First-principles data

Calculations on the (031) surface of OsPt2 [Immm] with DFT (r2SCAN) yield a WF of 5.66 eV.
Calculations on the (011) surface of Co9Ge2Si [Immm] with DFT (r2SCAN) yield a WF of 4.50 eV.